Calculated properties

formula, symmetry, functional, colour CIELAB (L*), colour CIELAB (a*), colour CIELAB (b*), colour CIELAB (C*)
Au1 Ba2 Cu3, No. 69, r2SCAN, 74, 5, 0.00, 5
Pd1 Pt9 Y2, No. 123, r2SCAN, 80, -3, -1, 3
Rh3 Si7 Y1, No. 167, r2SCAN, 75, 0.00, -2, 2
Al2 Pt3 Zn1, No. 123, r2SCAN, 73, 5, 0.00, 5
Cu3 Sc2, No. 43, r2SCAN, 81, 3, 17, 17
TiVMoGa, F-43m, r2SCAN, 78, 2, -4, 4
Cd1 Pd4 Sc3, No. 166, r2SCAN, 70, 3, 15, 15
Hf2Ni7, C2/m, r2SCAN, 81, 1, 6, 6
Fe1 Ge1 Rh1 Ti1, No. 216, r2SCAN, 74, 3, -7, 8
NbCo5, Cmmm, r2SCAN, 83, 1, -1, 1
Co2 Ti1 Zr1, No. 63, r2SCAN, 75, 0.00, -3, 3
Zr2TaMn, P4mm, r2SCAN, 80, 1, 1, 1
Bi1 Sb2 Sc3, No. 71, r2SCAN+rVV10, 73, 1, 0.00, 1
SrIr3Si2, Imma, r2SCAN, 70, 5, -7, 9
ZrFe6Ge6, P6/mmm, r2SCAN, 77, 0.00, 4, 4
Ge2 Sc6 Se3 Sn1, No. 12, r2SCAN, 71, 0.00, 3, 3